Simulation summary

non-crystalline B<sub>63</sub>H<sub>27</sub>Si<sub>10</sub> (2.203 g/cc); r2SCAN (remark: a learned potential made the glass); static dielectric constant ε<sub>0</sub> 13.6
amorphous Hf67Si21Al12 oxynitride with 5% N; r2SCAN (remark: a learned potential made the glass); static dielectric constant ε<sub>0</sub> 14.3
non-crystalline La<sub>2</sub>O<sub>3</sub>–HfO<sub>2</sub>–Al<sub>2</sub>O<sub>3</sub> (27.6 mol% La<sub>2</sub>O<sub>3</sub>, 50.7 mol% HfO<sub>2</sub>, 21.6 mol% Al<sub>2</sub>O<sub>3</sub>); r2SCAN (remark: a learned potential made the glass); static dielectric constant ε<sub>0</sub> 18.6
amorphous Y70Ba30 oxide; r2SCAN (remark: a learned potential made the glass); static dielectric constant ε<sub>0</sub> 17.0
non-crystalline As<sub>35</sub>Se<sub>65</sub> (at.%); r2SCAN (remark: a learned potential made the glass); static dielectric constant ε<sub>0</sub> 10.8
amorphous Sn55In19Si18Zn8 oxide; r2SCAN (remark: a learned potential made the glass); static dielectric constant ε<sub>0</sub> 12.7
amorphous Ge54Ti46 oxide; r2SCAN (remark: a learned potential made the glass); static dielectric constant ε<sub>0</sub> 11.8
non-crystalline ZnO–SnO<sub>2</sub>–MgO (44 mol% ZnO, 34 mol% SnO<sub>2</sub>, 22 mol% MgO); r2SCAN (remark: a learned potential made the glass); static dielectric constant ε<sub>0</sub> 13.1
non-crystalline Ta<sub>2</sub>O<sub>5</sub>–Al<sub>2</sub>O<sub>3</sub> (72 mol% Ta<sub>2</sub>O<sub>5</sub>, 28 mol% Al<sub>2</sub>O<sub>3</sub>); r2SCAN (remark: a learned potential made the glass); static dielectric constant ε<sub>0</sub> 13.1
non-crystalline In<sub>2</sub>O<sub>3</sub>-SnO<sub>2</sub> (molar ratio 41.8:58.2); r2SCAN (remark: a learned potential made the glass); static dielectric constant ε<sub>0</sub> 16.0
non-crystalline Si<sub>0.79</sub>Mg<sub>0.21</sub>O<sub>1.39</sub>N<sub>0.27</sub>; r2SCAN (remark: a learned potential made the glass); static dielectric constant ε<sub>0</sub> 5.52
non-crystalline H<sub>34</sub>Si<sub>66</sub> (2.132 g/cc); r2SCAN (remark: a learned potential made the glass); static dielectric constant ε<sub>0</sub> 12.7
non-crystalline SiO<sub>2</sub>–MgO (77 mol% SiO<sub>2</sub>, 23 mol% MgO); r2SCAN (remark: a learned potential made the glass); static dielectric constant ε<sub>0</sub> 4.63
non-crystalline Si<sub>0.57</sub>Al<sub>0.24</sub>Zr<sub>0.1</sub>B<sub>0.09</sub>O<sub>1.43</sub>N<sub>0.27</sub>; r2SCAN (remark: a learned potential made the glass); static dielectric constant ε<sub>0</sub> 6.28
amorphous Zr41La29Si20Al10 oxide; r2SCAN (remark: a learned potential made the glass); static dielectric constant ε<sub>0</sub> 16.9
non-crystalline SnO<sub>2</sub>-ZnO-In<sub>2</sub>O<sub>3</sub> (molar ratio 58:38.3:3.6); r2SCAN (remark: a learned potential made the glass); static dielectric constant ε<sub>0</sub> 15.6
amorphous Ga50In31W19 oxide; r2SCAN (remark: a learned potential made the glass); static dielectric constant ε<sub>0</sub> 11.9
amorphous In50Zn28Sn22 oxide; r2SCAN (remark: a learned potential made the glass); static dielectric constant ε<sub>0</sub> 14.8
non-crystalline ZnO-In<sub>2</sub>O<sub>3</sub>-SnO<sub>2</sub> (molar ratio 50.9:21.2:27.9); r2SCAN (remark: a learned potential made the glass); static dielectric constant ε<sub>0</sub> 15.5
non-crystalline Al<sub>2</sub>O<sub>3</sub>–SiO<sub>2</sub>–HfO<sub>2</sub>–ZrO<sub>2</sub> (24.2 mol% Al<sub>2</sub>O<sub>3</sub>, 38.5 mol% SiO<sub>2</sub>, 26.1 mol% HfO<sub>2</sub>, 11.2 mol% ZrO<sub>2</sub>); r2SCAN (remark: a learned potential made the glass); static dielectric constant ε<sub>0</sub> 9.75
non-crystalline ZrO<sub>2</sub>–Bi<sub>2</sub>O<sub>3</sub>–TiO<sub>2</sub> (90.1 mol% ZrO<sub>2</sub>, 4.7 mol% Bi<sub>2</sub>O<sub>3</sub>, 5.2 mol% TiO<sub>2</sub>); r2SCAN (remark: a learned potential made the glass); static dielectric constant ε<sub>0</sub> 25.8
non-crystalline HfO<sub>2</sub>–Al<sub>2</sub>O<sub>3</sub>–Y<sub>2</sub>O<sub>3</sub> (81.7 mol% HfO<sub>2</sub>, 12.4 mol% Al<sub>2</sub>O<sub>3</sub>, 5.9 mol% Y<sub>2</sub>O<sub>3</sub>); r2SCAN (remark: a learned potential made the glass); static dielectric constant ε<sub>0</sub> 16.2
non-crystalline Si<sub>95</sub>N<sub>5</sub> (2.297 g/cc); r2SCAN (remark: a learned potential made the glass); static dielectric constant ε<sub>0</sub> 17.2
non-crystalline Ge<sub>16</sub>Si<sub>20</sub>Te<sub>64</sub> (at.%); r2SCAN (remark: a learned potential made the glass); static dielectric constant ε<sub>0</sub> 16.7